| Formula | Symmetry | expt. | Method | Result |
|---|---|---|---|---|
| cotunnite (PbCl2) | - | formation enthalpy -359.4 kJ/mol (C23, 298.15 K) | vdW-DF2 | energy of formation -1.47 eV per atom |
| C16 Zr2Ni | I4/mcm, tetragonal | - | HSE06+D3 | net moment 0.00 μB per atom |
| NiAs-type NiS | - | - | r²SCAN+rVV10 | elastic constant C33 185 GPa; elastic constant C44 46.3 GPa; elastic constant C66 58.1 GPa |
| FeB-type YPt | Pnma | - | LAK | lattice constant a 7.170 Å; lattice constant b 4.560 Å; lattice constant c 5.640 Å |